First-principles data

1. diamond cubic Si, copper interstitial defect (Cu(i)), in its lowest form at each charge: DD-r2SCAN principal value of the isotropic elastic dipole tensor, P, for q = 0 (positive = expansive) 2.6 eV